DFT results

Within HISS + transition-state theory with a kT/h prefactor, a C dangling bond (backed by three Si) near the interface of SiO2 on the polar faces of 4H-SiC (0.8 Å into the 4H-SiC from interface 2, the C face, (000-1), of 4H-SiC against SiO2, total charge 0, reaction: C-H + H2O → C-OH + H2) (remark: one path at one site in one model; an end point may not be fully relaxed; the reactants have a lower arrangement; not checked against measurements) is found to have a lg(k_f/s⁻¹), ZPE-corrected, at 125 °C of -67.2 and a lg(k_f/s⁻¹), ZPE-corrected, at 400 °C of -34.2. intact Si–Si bond close to the SiO₂/Si(001) interface (0.2 Å into the amorphous SiO2 from interface 2, total charge 0, reaction: Si-Si + H2O → Si-OH + H-Si) was studied in r2SCAN + transition-state theory with a kT/h prefactor (remark: one path at one site in one model; the bonds that change differ from those named; an end point may not be fully relaxed; not checked against measurements), where its lg(k_f/s⁻¹), ZPE-corrected, at 125 °C equals -13.3, its lg(k_f/s⁻¹), ZPE-corrected, at 400 °C equals -2.4, its log10(k_rev/s⁻¹) with zero-point energy correction at 125 °C equals -9.6 and its log10(k_rev/s⁻¹) with zero-point energy correction at 400 °C equals -0.2.